First-principles data

When the Sc-Mg-Cu compound ScMgCu in P-62m, no. 189 is calculated with DFT-r2SCAN, the Sc 3d electron count per atom (filled states) is 2.0, the occupied Sc 3d band center relative to the Fermi level is -1.42 eV, the Cu 3d electron count per atom (filled states) is 9.8 and the occupied Cu 3d band center relative to the Fermi level is -3.27 eV. We ran DFT-r2SCAN on ytterbium ruthenium antimonide (Yb4Ru7Sb6) in Im-3m, no. 229 and found that its spontaneous magnetization is 0.13 T and its spin polarisation at the Fermi level is -51 %.